DFT results

| crystal | symmetry | theory | remark | enthalpy of mixing ΔH_mix from the Cmmm end members Ni₃O₄ and Pd₃O₄ [meV atom⁻¹] |
|---|---|---|---|---|
| PdNi₂O₄ | Cmmm, orthorhombic | SevenNet-0 (machine-learned potential) | not the ground state; doubtful: the cell and its end members may not have kept one structure | -89.47 |